First-principles data

formula; case; functional; remark; electron affinity from the bulk CBM, averaged over both surfaces [eV]
substrate-free HfO₂ film with a thickness of 6 cation layers, cut parallel to the (010) plane of the polar Pca21 crystal; polar axis c, with 2 × (O replaced by 2 F) on each face per 26 Å² cell; r²SCAN+rVV10; "not checked against measurements; the k-mesh can miss a band edge"; 2.67